hexagonal SiC (4H, P6₃mc) containing 7.6×10²⁰ Cd atoms/cm³ in place of 1.56% of the C atoms, ordered neutral h-site dopants, 4 Si neighbors, undoped-host lattice (r2SCAN), site sym. 3m, w/o SOC / TASK on r²SCAN geometries (remark: not checked against measurements) / computed mean energy of the second-lowest minority-spin Cd p level in the gap (above the valence band edge) 2.74 eV / computed bottom of the second-lowest minority-spin Cd p level in the gap (above the valence band edge) 2.48 eV / computed top of the second-lowest minority-spin Cd p level in the gap (above the valence band edge) 2.96 eV / filling of the second-lowest minority-spin Cd p level in the gap 0.0 % / share on Cd of the second-lowest minority-spin Cd p level in the gap 30 %